DFT results

Fe2(SeO4)3 (P21/c), (10-1) surface, ending in 3 O over O, Se and O
functional: r2SCAN+U
surface energy σ: 0.56 J/m^2

Zr(C2O4)(OH)2 (C2/c), (110) surface, ending in O over CH
functional: r2SCAN meta-GGA
calculated electronic band gap of the surface: 0.00 eV

K3B6O10Br (R3m), self-trapped electron
functional: r2SCAN meta-GGA
self-trapping energy: 0.92 eV
Ec − Et: 3.45 eV
lattice distortion energy: 2.53 eV
barrier height for site-to-site hopping: 0.92 eV

monoclinic Sn2GeF8(001) surface (C2/m, No. 12), terminated by Sn over F, from the bulk band edges
functional: HSE06 hybrid DFT
ionization potential (IP): 7.03 eV

LuVO3 perovskite, interchange of one Lu atom and one V atom, charge: 0
functional: r2SCAN+U
antisite pair formation energy (nearby sites): 2.05 eV

Li3AlN2 (Ia-3), Fe on Li's site
functional: r2SCAN with HSE06 band edges
trap level Et − Ev (1+/2+): 1.45 eV
trap depth Ec − Et (1+/2+): 2.70 eV
trap level Et − Ev (0/1+): 2.96 eV
donor ionization energy (0/1+): 1.19 eV

orthorhombic NiTi2O5 (Cmcm, No. 63)
functional: r2SCAN+U
net spin moment: 0.00 Bohr magnetons per atom

Ba2ScO3F (I4mm), Zr on Sc's site, in the growth that favours it most
functional: r2SCAN with HSE06 band edges
remark: further charges may be stable
defect formation enthalpy with the Fermi energy at midgap: -1.10 eV

rock-salt YN (Fm-3m), (100) surface, ending in YN over YN
functional: r2SCAN meta-GGA
out-of-plane displacement of outer yttrium atoms (positive away from the slab centre): -0.06 Å
out-of-plane displacement of outer nitrogen atoms (positive away from the slab centre): -0.11 Å

alpha-Ca3Al2N4(001) surface, terminated by N over Ca, from the bulk band edges
functional: HSE06 hybrid DFT
electron affinity χ: 0.44 eV

monoclinic Ag2VO2(PO4) (C2/m, No. 12), (20-1) surface plane, terminated by Ag2O over 3 O, from the bulk band edges
functional: HSE06 hybrid DFT
electron affinity χ: 4.29 eV

tetragonal ZnAl2Se4 (I-4, No. 82), Va_Zn defect
functional: HSE06 hybrid DFT
trap level Et − Ev (2−/1−): 1.22 eV
trap depth Ec − Et (2−/1−): 2.08 eV

orthorhombic CaAuIn2 (Cmcm, No. 63), dilute Zr dopant
functional: r2SCAN meta-GGA
remark: it replaces Ca
ΔH_soln (at solute saturation): 0.98 eV
volume change: -11.8 Å³ per solute atom

tetragonal chalcocite (Cu2S), Cu_i defect
functional: HSE06 hybrid DFT
trap level Et − Ev (0/1+): 1.72 eV
donor ionization energy (0/1+): 0.02 eV

Ca2Cu5Al5 (Pmmm), (001) surface, ending in Cu over 2 Al
functional: r2SCAN meta-GGA
vacuum work function: 4.43 eV

triclinic Ca3Cr3(PO4)4(100) surface (P-1, No. 2), terminated by Ca over O
functional: r2SCAN+U
out-of-plane displacement of outer calcium atoms (positive away from the slab centre): -0.30 Å

tetragonal Fe5Al2Si(101) surface (I4/mmm, No. 139), terminated by half a plane of Fe over Fe and Al
functional: r2SCAN meta-GGA
out-of-plane displacement of outer iron atoms (positive away from the slab centre): -0.24 Å

CaZnGe (P63/mmc), dilute Fe solute
functional: r2SCAN meta-GGA
remark: it replaces Zn; with a chemical potential of -0.36 eV for the replaced atom
solution energy E_sol (elemental solute reference): 0.81 eV

tetragonal Ag2HgSiS4 (I-42m, No. 121), Hg_Ag defect, at the defect's most favorable μ limit
functional: r2SCAN with HSE06 band edges
defect formation enthalpy with the Fermi energy at midgap: 0.14 eV

monoclinic AgCuGa2Te2Se2 (C2, No. 5), F_Te defect
functional: r2SCAN+rVV10 with HSE06 band edges
trap level Et − Ev (1−/1+): 0.48 eV
trap depth Ec − Et (1−/1+): 0.71 eV

tetragonal BaDy2PdO5(101) surface (P4/mbm, No. 127), terminated by Dy over 2 O, from the bulk band edges
functional: r2SCAN meta-GGA
remark: 4f levels left out
ionization potential (IP): 4.23 eV

Ca4(CN2)N2 (Pnma), (102) surface, ending in N (out of CaN2) over C (out of CaC), Ca (out of CaC), CaN, CaCN2, CaN (out of CaN2) and N
functional: r2SCAN meta-GGA
calculated electronic band gap of the surface: 0.00 eV

Ti3GaC2 MAX phase(0001) surface, terminated by Ti over C
functional: r2SCAN meta-GGA
vacuum work function: 4.70 eV

rock salt MgO, (Va_Mg + Va_Mg) complex
functional: HSE06 hybrid DFT
remark: v_Mg–v_Mg(0) can rearrange into a lower defect; the host may rearrange around v_Mg–v_Mg(0)
trap level Et − Ev (2−/0): 1.07 eV
trap depth Ec − Et (2−/0): 5.47 eV

orthorhombic Ba3Al2Si2(001) surface (Immm, No. 71), terminated by Ba over Si
functional: r2SCAN meta-GGA
tensile surface stress τ averaged over in-plane directions: 1.0 N/m

K3Cd2SbO6 (C2/m), Ba on K's site, site 4g at 0 0.32 0
functional: r2SCAN with HSE06 band edges
trap level Et − Ev (0/1+): 3.28 eV
donor ionization energy (0/1+): 0.05 eV

beta-Ga2O3 (C2/m, No. 12), (Sn_Ga + Al_Ga) complex
functional: HSE06 hybrid DFT
association energy for (Al_Ga–Sn_Ga)^{•} from Al_Ga^{×} + Sn_Ga^{•} (isolated defects minus complex): 0.01 eV

tetragonal K2MgH4 (I4/mmm, No. 139), Sr_K defect, host decomposition products as atomic reservoirs
functional: r2SCAN with HSE06 band edges
formation energy E_f of the defect with charge +1 for a Fermi level at the top of the valence band: -2.83 eV
formation energy E_f of the defect with charge 0 for a Fermi level at the top of the valence band: 1.56 eV

hexagonal La2O3 (P-3m1), Al on La's site next to Al on La's site
functional: HSE06 hybrid DFT
metastable acceptor ionization energy (1−/0): 5.22 eV
metastable trap depth Ec − Et (1−/0): 0.08 eV

Sr4Zn3Al (Pmm2), (100) surface, ending in Sr2ZnAl over Sr2Zn2
functional: r2SCAN meta-GGA
vacuum work function: 2.76 eV

wurtzite ZnO, (Sn_Zn + Al_Zn) complex
functional: HSE06 hybrid DFT
remark: shallow levels aren't counted
most positive stable charge state: 3 e
min. stable charge state: 1 e

Br7Cs2Ge2Rb (C2/m), Tm substitutional on Ge
functional: r2SCAN+rVV10 with HSE06 band edges
unpaired electron count excluding 4f shells at charge +1: 0.00
unpaired electron count excluding 4f shells at charge 0: 1